DFT results

We ran DFT-PBE on Cd4SSeTe2 [Pm] (-0.5% uniaxial strain along [010]) and found that its lattice parameter along the a axis is 7.326 Å, its unit-cell edge length b is 4.447 Å, its c-axis lattice parameter is 7.759 Å, its volumetric mass density is 5.359 g/cc, its mean NN distance is 2.667 Å and its distance from tellurium to the closest atom in its first coordination shell is 2.796 Å.